- ferroelectric Pca2_1 Hf0.5Zr0.5O2(001) film sandwiched between Ti-terminated TiN(111) electrodes under short-circuit conditions, 8 cation planes thick, ordered alloy, at +1% biaxial strain, rock-salt TiN strained to fit the film, abrupt single-domain model, polarization counted from cubic fluorite: r2SCAN+rVV10 (remark: not checked against measurements) ratio of the out-of-plane polarization in the middle of the film to that of the bulk 95 %
- ferroelectric orthorhombic (Pca2_1) Hf0.5Zr0.5O2(001) sandwiched between RuAl(110) electrodes under short-circuit conditions, 8 cation planes thick, ordered alloy, CsCl-type RuAl strained to fit the film, abrupt single-domain model, polarization counted from cubic fluorite, with 1/2 H added for each outermost cation at its top interface, polarized away from the top interface: r2SCAN+rVV10 (remark: not checked against measurements) ratio of the out-of-plane polarization in the middle of the film to that of the bulk 103 %